Within r2SCAN+rVV10//rev-vdW-DF2, the dissociation of adsorbed RuO4 into adsorbed RuO3 and O on CO-precovered Ru(10-15) (8.9 CO per nm²) (1.35 nm² cell) (remark: the same calculation in rev-vdW-DF2 missed its lab check on clean surfaces' barriers; the layer rearranges into a higher form than its reference, and a lower one may exist; the barrier may be too high, as the path starts above the reactants' lowest state; the search may have missed a lower arrangement of the layer; the saddle is mainly another motion than the bond's breaking) is found to have a barrier height from the adsorbed reactant to the transition state of 0.17 eV.

Within r2SCAN meta-GGA, a Zn atom (bonded to 4 O; 2.87 Å from the defect) at interstitial H (charge -1; as H on metal; nearest metals In at 1.8 Å, In at 2.2 Å, Ga at 2.7 Å, Zn at 2.8 Å and Ga at 2.9 Å) in amorphous In-Ga-Zn oxide (In:Ga:Zn = 2:1:2) (remark: such values missed their lab check; a learned potential made the glass; usually not the lowest form at this charge) is found to have a C_Q (e²qQ/h) of ⁶⁷Zn of 15.5 MHz and a quadrupolar asymmetry parameter ηQ of 0.71.

Within r2SCAN meta-GGA, the (110) surface of tetragonal AuCu (No. 123) (L10 structure, 17.1 Å slab, with a stepped cut in a cell of 2.84 × 7.18 Å, for the Cu atom 2.42 Å below the outermost atom) is found to have a QTAIM atomic charge of 0.36 e and a shortest Cu-Cu interatomic distance of 2.418 Å.

Within a mean-field microkinetic model on rev-vdW-DF2 (worse than guessing on published processes), thermal AB-cycle ALD of Mo5Si3 (A = MoCl5, B = Si3H8) on Si-terminated Mo5Si3(110) (doses: 10 Pa for 2 s then 100 Pa for 10 s, with 5 s purges) (remark: this model missed its lab check; some by-products' volatility is assumed; no growth of Mo5Si3; that may be false, as this functional puts deposition too far uphill; the amount may depend on the film's assumed reach) is found to have a net Mo gain per ALD cycle at a substrate temperature of 200 °C of 0.00 atoms/nm², a net Si gain per ALD cycle at a substrate temperature of 200 °C of 0.00 atoms/nm², a net Mo gain per ALD cycle at a substrate temperature of 300 °C of 0.00 atoms/nm², a net Si gain per ALD cycle at a substrate temperature of 300 °C of 0.00 atoms/nm², a net Mo gain per ALD cycle at a substrate temperature of 400 °C of 0.00 atoms/nm² and a net Si gain per ALD cycle at a substrate temperature of 400 °C of 0.00 atoms/nm².

The C_B defect in cubic BN (No. 216) (net spin 0 μB at charge +1 and 1 μB at charge 0) was studied in DD-r2SCAN (remark: one charge is never the lowest (negative U); such values missed their lab check), where its vertical defect-to-conduction-band transition energy, initial charge 0 equals 3.25 eV and its vertical transition energy for radiative hole capture, initial charge state 0 equals 3.43 eV.

[TeO2(C2H4NO2)2(OH)]⁻ in aqueous solution (distorted octahedral, singlet, ligand bound by 2 amine N and 1 carboxyl O; ligand, in any protonation state: glycinate) was studied in ωB97M-V/SMD//B3LYP-D4 with no outer waters, where its HOMO energy level (E_HOMO) equals -9.993 eV, its LUMO energy (may be a diffuse state) equals -0.761 eV, its solvation energy ΔE_solv in implicit solvent equals -358.6 kJ/mol and its total dipole moment (COM origin) equals 10.62 D.

Within DFT (PBEsol), the band of the skeletal bend at CH bonded to two C and Hf (mixed with the bend of CH bonded to two C and Hf; skeletal bend at Hf bonded to 11 C and O; the higher in wavenumber of 2 such; 4 modes per cell) at the reacting site after the step O-H* + HfCp2Me2 → O-Hf(C5H5)2Me* + CH4 on α-cristobalite SiO2(101) surface with 4.9 single silanol groups per nm² (1.6 nm² cell) (remark: such values missed their lab check in r2SCAN+rVV10; the product may have lower forms) is found to have a harmonic vibrational frequency (intensity-weighted average) of 827 cm⁻¹.

The recoil ejection of S from the surface of bare zinc-blende ZnS(110) (kick along the outward normal to the S atom, which has 4 S-Zn bonds to the surface and lies 2.05 Å below the highest atom, 1.22 nm² cell at 0 K) was studied in r2SCAN+rVV10 on r2SCAN geometries (remark: not checked against measurements), where its rigid dissociation energy for loss of neutral S (no atoms relaxed) equals 7.53 eV.

Within harmonic transition-state theory on rev-vdW-DF2, CH2CNH* → CH2CN* + H* on Al/Cu-terminated η2-CuAl(001) (axes b < c < a) (remark: this method missed its lab check on barriers) is found to have a base-10 logarithm of the forward reaction rate constant in s⁻¹ at 200 °C of -1.0, a base-10 logarithm of the forward reaction rate constant in s⁻¹ at 300 °C of 1.5, a base-10 logarithm of the forward reaction rate constant in s⁻¹ at 400 °C of 3.3, a log₁₀(k_−1/s⁻¹), reverse step, per site with θ = 1 for each reacting adsorbate, T = 300 °C of 2.7 and a log10 of the reactive sticking probability at 300 °C of 0.0.

a single iron adatom at an A-type step, with its square microfacet, on Cu(111) was studied in RPBE (remark: the same calculation in r2SCAN+rVV10 missed its lab check on barriers), where its upper-terrace diffusion barrier (hopping) equals 0.059 eV, its Ed for hopping along the lower side of the step edge equals 0.272 eV, its Ea for step descent by hopping (initial state at the upper step edge) equals 0.611 eV, its Ehrlich–Schwoebel barrier for hopping (step-descent saddle energy minus terrace saddle energy) equals 0.554 eV, its downhill exchange barrier at the step, from the upper edge equals 0.284 eV and its Ehrlich-Schwoebel (ES) barrier, exchange mechanism, as descent saddle minus terrace saddle equals 0.227 eV.

Within transition-state theory on r2SCAN+rVV10 with PBEsol's prefactor, a single Sb atom adsorbed at the B step edge (triangular microfacet) of Hf(0001) (remark: this method missed its lab check on barriers; the slab's magnetism may be an artefact) is found to have a terrace diffusion hop rate per path at 25 °C of 5e+10 s⁻¹.

Within RPBE on r2SCAN geometries, silver diffusion by exchange with a vacancy in orthorhombic IrSi (No. 62) (on Ir's site, paired with a vacancy of Ir, axes b < a < c) (remark: not checked against measurements; an upper bound; activation energies built on it missed their lab check) is found to have a migration energy along [010] of 2.91 eV, an upper bound on Em for in-plane migration in (001) of 3.11 eV, an upper bound on the 3D migration barrier of 3.14 eV and a highest saddle-point energy for solute jumps, relative to the most stable solute–vacancy pair of 2.27 eV.

the aqueous cleavage of the Si-H bond of Si(OH)3-H by F⁻ with NH4⁺ (3 further explicit waters, etchant at 1 mol/L, its parts already together, associative path) was studied in r2SCAN-D4/SMD//B3LYP-D4 (remark: this method missed its lab check), where its free energy of activation ΔG_act (25 °C, max. rise from reactants or any prior minimum) equals 55.7 kJ/mol and its log10 of the Eyring rate constant per bond (s⁻¹) at 25 °C and 1 M preassociated etchant equals 3.0.

Within PBEsol ΔSCF on r2SCAN+rVV10 geometries, a surface Ti atom (bonded to 4 O, and to 2 F of the adsorbate; 1.2 Å below the adsorbate-free surface's top heavy atom; Ti-O 1.82 to 2.00 Å, Ti-adsorbate F 1.87 to 2.13 Å) beside reacted MoF6 (split into F4MoO (with O from the slab, on O and Ti) and 2 × F (on Ti)) on bare (110) surface of rutile TiO2 (coverage 0.87 per nm²) (remark: its lab check passed, but had no case like this; other products may be lower; less sure, as electrons probably drifted into a level that the hole pulls down; less sure for a transition metal in a compound) is found to have a Ti 2p3/2 relative binding energy (substrate line set to zero) of 0.46 eV.

The Zn_Al-H_i associate in alpha-Al2O3 (charge +2, spin 1, about C1 symmetry, nucleus: O with 4 Al at 1.87 to 2.02 Å, 2.49 Å from the atom with the most spin) was studied in HSE06 hybrid DFT, where its ¹⁷O A-tensor eigenvalue of smallest magnitude equals 1.82 MHz, its intermediate-magnitude principal value of the ¹⁷O hyperfine tensor equals 1.85 MHz, its largest-magnitude principal value of the ¹⁷O hyperfine tensor equals -30.8 MHz and its core spin-polarisation contribution to A_iso(¹⁷O) equals 8.98 MHz.

Within HSE06 hybrid DFT, bismuth substituting for aluminum in MgAl2O4 spinel (Fd-3m) (remark: spin-orbit coupling matters here, and is left out; the host's gap may be too narrow) is found to have a (0/-2) CTL above the VBM of 6.18 eV, a (0/-2) CTL below the CBM of 1.00 eV, a (-2/-3) CTL above the VBM of 6.69 eV and a (-2/-3) CTL below the CBM of 0.50 eV.

Within transition-state theory on r2SCAN+rVV10 with PBEsol's prefactor, a single palladium atom on the (111) face of rhodium (remark: this method missed its lab check on barriers; the slab's magnetism may be an artefact) is found to have a single-path hopping rate in the most favourable direction at 25 °C of 9.7e+09 s⁻¹ and a single-path hopping rate in the most favourable direction at 100 °C of 2.7e+10 s⁻¹.

Within PBEsol on r2SCAN geometries, Ir migration by the vacancy mechanism in OsAl (Pm-3m) (on Al's site, paired with a vacancy of Al) (remark: not checked against measurements; an upper bound; activation energies built on it missed their lab check) is found to have a migration energy for three-dimensional diffusion of 4.72 eV and a highest saddle-point energy for solute jumps, relative to the most stable solute–vacancy pair of 2.54 eV.

the Mn-for-Al substitution at the coincidence-type interphase boundary between (110)-oriented RuAl and (0001)-oriented Ti (one solute atom per 1.26 nm², matched at 10:18 surface cells, rotated by 5.3°, Ti strained by -2.2% and -4.2%) was studied in RPBE (remark: not checked against measurements; an idealized interface, with no sites tried inside the Ti; a lower structure may exist; a lower, rearranged form isn't counted), where its minimum segregation energy over all sites, relative to a substitutional site in bulk RuAl (negative if bound) equals -0.01 eV.

Within LAK on r2SCAN geometries, an O atom (bonded to 2 In and 2 Zn; 2.59 Å from the defect) at an O vacancy with one H 2.2 Å away (charge -1; as H on metal; the missing O was bonded to 1 In and 3 Zn; the metals nearest to the vacant site are Zn at 1.6 Å, In at 1.9 Å, Zn at 2.1 Å, Zn at 2.2 Å and Zn at 3.2 Å) in non-crystalline In-Zn oxide of metal composition In:Zn = 1:3 (remark: such values missed their lab check; a learned potential made the glass; the structure isn't a minimum in HSE06; it may ionize in a larger cell; metals trap two of the electrons, and in HSE06 such forms are almost never as stable as charge +1) is found to have a ¹⁷O quadrupolar coupling constant C_Q of -2.43 MHz.

monoclinic (P21/c) ZrO2 with Tb on 12.5% of the cation sites and compensating vacancies on 3.12% of the O sites (stress-free, one quasi-random Zr28Tb4O62 cell) was studied in DFT-LDA, where its mean static dielectric constant at fixed strain equals 19.1, its ε_min^S (static, smallest principal value) equals 16.4, its intermediate principal value of the clamped static dielectric tensor equals 19.6 and its maximum principal static dielectric constant, strain-clamped equals 21.4.

Within RPBE//rev-vdW-DF2, CoCp2 adsorbed on Co/Si-terminated CoSi(100) precovered with 10.2 H per nm² (1.56 nm² cell) (remark: the same calculation in rev-vdW-DF2 missed its lab check on clean surfaces; includes a transfer of charge that depends on the cell, and is probably overstated) is found to have an energy of adsorption (negative = exothermic) of -0.33 eV.

An O atom (bonded to 2 Ga and 2 Zn; to 1 Ga and 2 Zn without the defect; 3.72 Å from the defect) at interstitial H (charge +1; as a hydroxyl; nearest metals Ga at 2.3 Å, Zn at 2.4 Å, Ga at 2.5 Å, Ga at 2.5 Å and Zn at 2.6 Å) in non-crystalline Ga-Zn oxide of metal composition Ga:Zn = 2:1 was studied in LAK on r2SCAN geometries (remark: such values missed their lab check; a learned potential made the glass), where its ¹⁷O quadrupolar coupling constant C_Q equals -3.34 MHz.

Within r2SCAN molecular dynamics, the recoil ejection of TiCl from the surface of TiN(100) after 2.8 per nm² N-to-3 Cl replacements on the bare surface (kick along the outward normal to the group TiCl as a whole with ligands that it shared with its neighbours, which has 1 Ti-N, 3 Ti-Cl and 1 Cl-Ti bonds to the surface and whose Ti lies 0.48 Å below the highest atom, 0.71 nm² cell at 0 K, one trajectory after a recoil of 10.74 eV) is found to have a potential energy gain after 10.28 fs of 1.15 eV, a potential energy gain after 21.52 fs of 2.12 eV, a potential energy gain after 32.94 fs of 2.77 eV, a potential energy gain after 46.29 fs of 3.45 eV, a potential energy gain after 59.53 fs of 4.19 eV and a potential energy gain after 74.53 fs of 4.85 eV.